DFT results

Ga-doped antipolar orthorhombic Pbca Hf0.5Zr0.5O2 with 18.8% Ga on the cation sites and 4.69% charge-compensating O vacancies on the O sites, fully relaxed Hf13Zr13Ga6O61 supercell, one special quasi-random structure; r²SCAN+rVV10; Q_Bader(Ga), mean: 1.99 e; Q_Bader(Hf), mean: 2.72 e; Q_Bader(Zr), mean: 2.68 e; Q_Bader(O), mean: -1.35 e
random zinc-blende In0.5Ga0.5P alloy; r2SCAN; ⟨q_Bader(Ga)⟩: 0.93 e; ⟨q_Bader(In)⟩: 0.97 e; ⟨q_Bader(P)⟩: -0.95 e